{"formula": "Ga3NiPt4La2", "sg": "C222, no. 21", "case": "Pb_Ga (5-fold site), 1/9 substitution", "xc": "PET-OMat-S (machine-learned potential)", "substitutional energy [eV]": 1.43}